Computed values

r2SCAN+rVV10 predicts that the band of the Mo-O stretch of OH bonded to Mo (mixed with the motion of the slab's own bonds; one mode per cell) at the reacting site after the step O-MoCl3(OH)* + H2O → O-MoCl2(OH)2* + HCl (earlier: MoCl5 binds at O-H and loses Cl as HCl, then H2O replaces the grafted group's Cl with OH, releasing HCl) on α-cristobalite SiO₂(101) slab bearing 4.9 single silanols (≡Si-OH) per square nanometer of surface (cell covering 1.6 square nanometres) (remark: the product may have lower forms; less sure, as it couples to atoms that were held) has a relative contribution of the named vibration to the band of 69 %.
r2SCAN+rVV10//rev-vdW-DF2 predicts that the reaction Rh(EtCp)(cod)* → Rh(cyclo[CH2CH2CHCHCH2CHCHCH])(EtCp)* + H* on Rh(111) precovered with 7.6 O per nm² (1.57 nm² cell, cod: 1,5-cyclooctadiene) (remark: the same calculation in rev-vdW-DF2 missed its lab check on clean surfaces' barriers; the layer has a lower arrangement that the search missed; the layer rearranges into a higher form than its reference, and a lower one may exist; the search may have missed a lower arrangement of the layer; any barrier to entering the layer is left out; the slab's lower magnetic state isn't used) has a saddle-point energy with respect to the gaseous reactant of -0.80 eV.
LAK on r2SCAN geometries predicts that an In atom (bonded to 5 O; to 6 O without the defect; 2.36 Å from the defect) at an O vacancy holding one H (charge -1; as H on metal; the missing O was bonded to 2 In and 1 Ga; nearest metals In at 1.6 Å, Ga at 2.4 Å, In at 2.4 Å, Ga at 2.8 Å and Zn at 3.1 Å) in amorphous In-Ga-Zn oxide (In:Ga:Zn = 2:3:1) (remark: such values missed their lab check, which had only other elements; a learned potential made the glass; metals trap two of the electrons, and in HSE06 such forms are almost never as stable as charge +1) has a C_Q (e²qQ/h) of ¹¹⁵In of 207 MHz.
r2SCAN on HSE06 geometries gives a Nb-on-Zr substitution in baddeleyite (ZrO₂) (charge 0, spin 1/2, about C1 symmetry, nucleus: Zr with 7 O at 2.05 to 2.28 Å, 3.43 Å from the atom with the most spin) (remark: not checked against measurements) a C_Q(⁹¹Zr) of -22.9 MHz.